Crystal; Case; Method; Remark; Result
α-cristobalite SiO2(101) with 4.9 single silanols per nm²; "reaction O-SiH2Me* + O3 → O-SiH2(OOOMe)* (oxidant's insertion; following O-H* + SiH3Me → O-SiH2Me* + H2; the grafted Si is bonded to one O of the surface), 1.63 nm² cell"; r²SCAN+rVV10; -; "formed Si-O bond length in the final state (FS) 1.68 angstrom; formed C-O bond length in the final state (FS) 1.43 angstrom"
monoclinic HfO₂(1̄11) fluorinated to 18.3 F atoms/nm²; "F atom (in F3S, which has no bond to the surface; bonded to S; one of 3 alike) of reacted SF4 (split into F3S (with no bond to the surface) and F (on Hf)), θ = 0.76 nm⁻²"; HSE06 ΔSCF on r²SCAN+rVV10 geometries; "not checked against measurements; the surface is metastable, as it has a lower form; other products may be lower"; core-level F 1s binding-energy shift relative to F bonded to S in gaseous SF₄, a mean over 4 such atoms 2.11 eV